DFT results

formula & case & functional & result \\
\hline
clean Si(001)-2×1, with its top two layers of Ge & reaction Si2H6(g) → SiH3* + SiH3* (dissociative adsorption; the two halves go to neighbouring atoms of two dimers in one row) at whichever two nearby dimer atoms give the lowest path (bare Ge and bare Ge), 2.36 nm² cell & r2SCAN+rVV10 & smaller of the two new silicon–germanium bond lengths in the product structure 2.37 Å; length of the longer of the two newly formed Si–Ge bonds in the product 2.39 Å \\
Ge(001)-(2×1)-H surface & reaction SiH4(g) + H* → SiH3* + H2(g) (exchange with a surface group; the molecule's Si atom gives one of its own H atoms to the leaving group, and takes the surface's) at a surface Ge atom, 2.56 nm² surface cell & r2SCAN+rVV10 & length of the newly formed Si-Ge bond in the product 2.37 Å; length of the newly formed Si-H bond in the product 1.49 Å \\